crystal & symmetry & case & functional & result \\
\hline
4H-CSi & - & As–C complex (As_Si–C_i), 4H polytype, charge 0, spin 1/2, on the hexagonal site of Si, about Cs symmetry, nucleus: C with 1 C at 1.40 Å, 1 As at 1.77 Å and 3 Si at 1.98 to 2.22 Å, part of the defect and with the most spin & HSE06 & A_iso(¹³C) 42.2 MHz; b(¹³C) (where A∥ = a + 2b) 45.4 MHz; atomic spin population (Voronoi partitioning) 0.485 electrons; l = 0 projected spin population in the atom's PAW sphere 0.014 electrons; Np↑ − Np↓ in the atom's PAW sphere 0.247 electrons \\
C & Fd-3m & O on C's site, charge -1, spin 1/2, about Cs symmetry, nucleus: C with 3 C at 1.46 to 1.48 Å, 2.94 Å from the atom with the most spin & PBEsol on HSE06 geometries & A_iso(¹³C) 80.3 MHz; b(¹³C) (where A∥ = a + 2b) 30.5 MHz; atomic spin population (Voronoi partitioning) 0.260 electrons \\